Simulation summary

compound  space group  system  theory  remark  result
monoclinic Sr2Ca3Sb4  P2_1/c, #14  calculated at 600 K  r2SCAN+rVV10  -  phonon frequency below which 50% of the heat is carried for a grain size of 100 nm 34 cm^-1; phonon frequency below which 90% of the heat is carried for a grain size of 100 nm 99 cm^-1
TiS  P63/mmc  -  r²SCAN  -  phonon free energy at 50 K 48 meV atom⁻¹; phonon free energy at 100 K 47 meV atom⁻¹; phonon free energy at 200 K 37 meV atom⁻¹; phonon free energy at 298 K 18 meV atom⁻¹; phonon free energy at 600 K -80 meV atom⁻¹; phonon free energy at 1000 K -269 meV atom⁻¹
cubic Mg3CdTe4  P-43m, #215  p-type conduction  r2SCAN+SOC  -  peak thermoelectric power factor per relaxation time at room temperature 7.9 ×10¹⁰ W/(m K² s); peak thermoelectric power factor per relaxation time at 600 K 24 ×10¹⁰ W/(m K² s); peak thermoelectric power factor per relaxation time at 900 K 42 ×10¹⁰ W/(m K² s)
tetragonal CuInSnSe4  I-4, #82  calculated at 600 K  r2SCAN+rVV10  -  κL along a 1.6 W/m-K; b-direction phonon thermal conductivity kph 1.6 W/m-K; phonon thermal conductivity parallel to c 2.2 W/m-K
Ag2HgSiSe4  I-42m  -  r2SCAN+SOC  The undoped crystal's own electrons and holes change the coefficient by 10 μV/K or more up to 10¹⁹ per cm³ at 600 K and up to 10²⁰ at 900 K, and the second set's often at heavier doping and lower temperature too. Those values, of which some even have their sign reversed, hang on the gap, and on giving electrons and holes the same relaxation time. r2SCAN usually makes a gap too narrow. HSE06 gives these bands a gap of 0.94 eV  undoped a-axis Seebeck coefficient at room temperature -383 μV K⁻¹; undoped a-axis Seebeck coefficient at 600 K -180 μV K⁻¹; undoped a-axis Seebeck coefficient at 900 K -130 μV K⁻¹; intrinsic Seebeck coefficient along the c axis at room temperature -558 μV K⁻¹; intrinsic Seebeck coefficient along the c axis at 600 K -268 μV K⁻¹; intrinsic Seebeck coefficient along the c axis at 900 K -177 μV K⁻¹
SbO2  Pnna  holes  HSE06+SOC  -  thermopower at 900 K for a doping level of 1e+18 cm⁻³ 774 μV K⁻¹; thermopower at 900 K for a doping level of 1e+19 cm⁻³ 576 μV K⁻¹; thermopower at 900 K for a doping level of 1e+20 cm⁻³ 378 μV K⁻¹; thermopower at 900 K for a doping level of 1e+21 cm⁻³ 181 μV K⁻¹
orthorhombic CoSb2  Pnnm, #58  negative charge carriers (e⁻)  HSE06+SOC  -  thermopower at 900 K for a doping level of 1e+18 cm⁻³ -1 μV K⁻¹; thermopower at 900 K for a doping level of 1e+19 cm⁻³ -1 μV K⁻¹; thermopower at 900 K for a doping level of 1e+20 cm⁻³ -2 μV K⁻¹; thermopower at 900 K for a doping level of 1e+21 cm⁻³ -5 μV K⁻¹
monoclinic MgCdSe2  Cm, #8  -  r²SCAN  -  n for E ∥ (θ = 61° from z, φ = 0° from x) 2.267; n for E ∥ (θ = 29° from z, φ = 180° from x) 2.272; refractive index for polarisation parallel to the b-axis 2.282